Formula & Space group & Case & Functional & Remark & Result \\
\hline
intermetallic Ni$_{4}$IrCu$_{4}$ & I4/mmm, No. 139 & - & r2SCAN+SOC & - & magnetocrystalline anisotropy energy per unit volume 14.5 MJ/m³; magnetocrystalline anisotropy (MCA) 1.9 meV per magnetic atom; μ₀H_a 120 T; magnetic hardness parameter κ 14.13; upper bound on (BH)_max 18 kJ/m³ \\
magnesium niobium nitride (Mg$_{2}$NbN$_{3}$) & C2/c, No. 15 & W atom occupying a Nb lattice site (WNb), defect formation energy minimized over growth conditions & r2SCAN with HSE06 band edges & further charges may be stable & formation energy with the Fermi level at midgap -0.03 eV \\